Calculated properties

With DFT (PBEsol), we obtain for tetragonal Pd$_{5}$Ge$_{7}$ [I4mm, tetragonal] a C$_{33}$ of 168.2 GPa, a C$_{44}$ of 25.38 GPa, a Poisson's ratio (Hill) of 0.374, an isotropic aggregate V$_{P}$ of 4.511 km s⁻¹, a transverse elastic wave velocity in the polycrystal of 2.025 km s⁻¹ and a θ$_{D}$ from the mean sound velocity of 264.1 K. Calculations on rhombohedral Ba$_{3}$Sc$_{4}$O$_{9}$ [R$\bar{3}$, rhombohedral] with DFT (PBEsol) yield a C$_{33}$ of 271.9 GPa, a C$_{44}$ of 45.29 GPa, a Poisson's ratio (Hill) of 0.284, an isotropic aggregate V$_{P}$ of 6.362 km s⁻¹, a transverse elastic wave velocity in the polycrystal of 3.494 km s⁻¹ and a θ$_{D}$ from the mean sound velocity of 479.8 K. With DFT (PBEsol), we obtain for hexagonal BaNi$_{3}$Li$_{2}$ [P6/mmm, hexagonal] a C$_{33}$ of 114.6 GPa, a C$_{44}$ of 16.86 GPa, a directionally averaged bare plasma frequency of 3.093 eV, an unscreened plasma energy in the basal plane of 3.356 eV, a c-axis Drude plasma frequency of 2.486 eV and a ρ$_{0λ}$ averaged over transport directions of 18.72 10⁻¹⁶ Ω m². With HSE06+D3(BJ), we obtain for trigonal Pt$_{2}$TeS$_{3}$ [P$\bar{3}$m1, trigonal] (remark: doubtful: it relaxed to a cell whose proportions differ from the given one's by over 8%) a C$_{33}$ of 42.32 GPa, a C$_{44}$ of 48.88 GPa, a maximum zone-centre phonon frequency ω$_{max}$ of the modelled cell of 363.8 cm-1, an E$_{mix}$ (ref. PtS$_{2}$ and PtTe$_{2}$, both P$\bar{3}$m1) of 46.44 meV/atom and a Poisson's ratio (Hill) of 0.217. With DFT (PBEsol), we obtain for Zr6CoIn2 [P-62m] a C$_{33}$ of 165.6 GPa, a C$_{44}$ of 43.25 GPa, a Poisson's ratio (Hill) of 0.319, an isotropic aggregate V$_{P}$ of 4.755 km s⁻¹, a transverse elastic wave velocity in the polycrystal of 2.451 km s⁻¹ and a θ$_{D}$ from the mean sound velocity of 297.3 K. With DFT (PBEsol), we obtain for tetragonal SrCu$_{2}$SiS$_{4}$ [I$\bar{4}$2m, tetragonal] a C$_{33}$ of 56.02 GPa, a C$_{44}$ of 25.98 GPa, a Poisson's ratio (Hill) of 0.351, an isotropic aggregate V$_{P}$ of 4.857 km s⁻¹, a transverse elastic wave velocity in the polycrystal of 2.325 km s⁻¹ and a θ$_{D}$ from the mean sound velocity of 290.8 K. Calculations on Ba2RuRhGe2 [P-4m2] with vdW-DF-C09 yield a C$_{33}$ of 35.06 GPa, a C$_{44}$ of 12.74 GPa, a Poisson's ratio (Hill) of 0.251, an isotropic aggregate V$_{P}$ of 3.284 km s⁻¹, a transverse elastic wave velocity in the polycrystal of 1.893 km s⁻¹ and a θ$_{D}$ from the mean sound velocity of 215.0 K. With HSE06 hybrid DFT, we obtain for hexagonal Sc$_{2}$TeS [P6$_{3}$/mmc, hexagonal] a C$_{33}$ of 164.5 GPa, a C$_{44}$ of 74.33 GPa, a Poisson's ratio (Hill) of 0.255, an isotropic aggregate V$_{P}$ of 5.633 km s⁻¹, a transverse elastic wave velocity in the polycrystal of 3.232 km s⁻¹ and a θ$_{D}$ from the mean sound velocity of 389.1 K. Calculations on tetragonal SrNi$_{2}$In$_{2}$ [I4/mmm, tetragonal] with DFT (PBEsol) yield a C$_{33}$ of 110.4 GPa, a C$_{44}$ of 31.44 GPa, a directionally averaged bare plasma frequency of 5.166 eV, an unscreened plasma energy in the basal plane of 5.380 eV, a c-axis Drude plasma frequency of 4.711 eV and a ρ$_{0λ}$ averaged over transport directions of 10.80 10⁻¹⁶ Ω m². Calculations on trigonal K$_{6}$O$_{2}$Se [P$\bar{3}$1m, trigonal] with DFT (PBEsol) yield a C$_{33}$ of 21.19 GPa, a C$_{44}$ of 9.39 GPa, a Poisson's ratio (Hill) of 0.310, an isotropic aggregate V$_{P}$ of 3.582 km s⁻¹, a transverse elastic wave velocity in the polycrystal of 1.880 km s⁻¹ and a θ$_{D}$ from the mean sound velocity of 198.6 K. Calculations on Y4SnN2S [P-6m2] with DFT (PBEsol) yield a C$_{33}$ of 216.2 GPa, a C$_{44}$ of 75.54 GPa, a Poisson's ratio (Hill) of 0.236, an isotropic aggregate V$_{P}$ of 5.940 km s⁻¹, a transverse elastic wave velocity in the polycrystal of 3.493 km s⁻¹ and a θ$_{D}$ from the mean sound velocity of 433.6 K. Calculations on In4NP2As [R3m] with HSE06 hybrid DFT yield a C$_{33}$ of 147.6 GPa, a C$_{44}$ of 29.50 GPa, a Poisson's ratio (Hill) of 0.312, an empirically estimated Vickers hardness of 4.759 GPa, an isotropic aggregate V$_{P}$ of 4.639 km s⁻¹ and a transverse elastic wave velocity in the polycrystal of 2.425 km s⁻¹.